Calculated properties

At the LAK level, NiNbGe in No. 62 (r2SCAN structure, axes b < a < c) shows a ballistic conductance per unit area across the (001) plane of 0.357 ×10¹⁵ S/m², a ballistic conductance per unit area across the (100) plane of 0.487 ×10¹⁵ S/m², a ballistic conductance per unit area across the (010) plane of 0.297 ×10¹⁵ S/m², a ballistic conductance per unit area across the (110) plane of 0.339 ×10¹⁵ S/m², a ballistic conductance per unit area across the (101) plane of 0.441 ×10¹⁵ S/m² and a ballistic conductance per unit area across the (011) plane of 0.326 ×10¹⁵ S/m². According to transition-state theory on rev-vdW-DF2//r²SCAN+rVV10, tetraisopropoxohafnium adsorbed on a full inhibitor layer of acetic acid (bound by AcOH → C2H3O2* + ½ H2; 7.4 per nm²) on clean (110) facet of W (1.48 nm² cell, gas at 10 Pa) (remark: not checked against measurements; with estimated vibrations) has a log10 of the equilibrium fractional coverage by the intact molecule at 250 °C, ignoring reactions of -9.7. According to HSE, an Ir-for-Mo substitution (Ir_Mo) in 2H-MoS2 has a ZPL position for hole capture by a center of charge -1 of 0.83 eV, a lattice relaxation energy for hole capture by the -1 charge state of 0.26 eV, a mean energy of the phonons coupled to hole capture by a centre of charge -1 of 17 meV, a classical activation energy for non-radiative capture of a hole by the defect with charge -1 of 0.32 eV, a PL peak position for radiative hole capture by the -1 charge state of 0.57 eV and an emission FWHM at 300 K for hole capture in charge state -1 of 0.28 eV. According to PBE0-D3(BJ)//ωB97X-D3(BJ), (InBr3)2(g) → 2 InBr3(g) (remark: not checked against measurements) has a BDE(0 K) of 1.18 eV. At the ωB97M-V//ωB97X-D3(BJ) level, the gas-phase dissociative ionization e⁻ + SbOCl2 → SbOCl⁺ + Cl + 2 e⁻ (remark: not checked against measurements) shows a thermochemical threshold at 0 K of 11.71 eV. At the transition-state theory on rev-vdW-DF2//r²SCAN+rVV10 level, MoF6 adsorbed on a full inhibitor layer of bis(dimethylamino)dimethylsilane (bound by SiMe2(NMe2)2 → SiC4H12N* + C2H6N*; 1.1 per nm²) on clean TiN(100) surface (1.78 nm² cell, gas at 10 Pa) (remark: not checked against measurements; its electronic state is in doubt; with estimated vibrations) shows a log10 of the equilibrium fractional coverage by the intact molecule at 400 °C, ignoring reactions of 0.0. According to r²SCAN ΔSCF on r²SCAN+rVV10 geometries, a W atom (in F3W; bonded to 3 F, and to 2 Mo of the surface) of the adsorbed product of the step WF4* → WF3* + F* (earlier: WF6 dissociates at its bond to F, then the fragment gives F to the face) on uncovered (110) face of molybdenum (coverage 0.89 per nm²) (remark: its lab check passed, but had no case like this; its calibration, in a metal, may not carry over; the product may have lower forms; less sure for a transition metal in a compound) has a W 4f7/2 core-level binding energy relative to EF (calibrated against one experimental peak) of 31.97 eV. At the r²SCAN with HSE06 band edges level, a Ta-for-Hf substitution (Ta_Hf) in ZrHfO4 in No. 4 (an ordered alloy, in the growth that favours it most, with chemical potentials relative to the elements of -0.09 eV for Ta and -2.83 eV for Hf) (remark: not checked against measurements) shows a ΔEf(q = +1) with the Fermi energy at the VBM of -3.90 eV, a ΔEf(q = 0) with the Fermi energy at the VBM of 0.70 eV, a ΔEf(q = -1) with the Fermi energy at the VBM of 5.61 eV, a ΔEf(q = -2) with the Fermi energy at the VBM of 10.61 eV, a ΔEf(q = -3) with the Fermi energy at the VBM of 15.63 eV and an energy of defect formation with the Fermi level at the gap centre of -1.05 eV. At the rev-vdW-DF2 level, O at a subsurface interstitial site of Si-terminated tetragonal WSi2(112) (the most weakly bound atom of an adsorbed layer of 9.7 O atoms/nm² (8 per cell), with the others left on the surface, most stable site up to 2.15 Å deep) (remark: this method missed its lab check on pure metals; the layer reconstructs the surface, and other reconstructions may be lower; metastable, as a structure with another adatom moved lies lower) shows an E_rel with respect to O_ads of 1.57 eV. At the r²SCAN level, the Zn–H complex (Zn_In–H_i) in c-In2O3 (charge 0, C1 symmetry, local vibrational mode: the 2nd highest of 3, a bend or wag of H across its bond to O) shows a proportion of the vibrational mode's kinetic energy localised on the hydrogen of the defect of 0.98 and a vibration angle of the defect's H atom from a ⟨100⟩ direction of 10 deg. At the r²SCAN+rVV10 level, a gain peak (mostly the umbrella of CH3 bonded to Ge) in the infrared difference spectrum (after less before, reacting groups only, field normal to the surface, 20 cm-1 line width) of the step SiH3CH3(g) → SiH3* + CH3* (at neighbouring atoms of two dimers in one row (bare Ge and bare Ge)) on H/Si(001)-(2×1) (fully covered apart from the reacting sites) (2.4 nm² cell) (remark: the product may have lower forms) shows a wave number (harmonic) of 1229 cm-1. According to ωB97M-V//ωB97X-D3(BJ), the gas-phase dissociative ionization e⁻ + Mo(CO)(NH3) → Mo(CO) + NH3⁺ + 2 e⁻ (remark: not checked against measurements) has a thermochemical threshold at 0 K of 11.23 eV.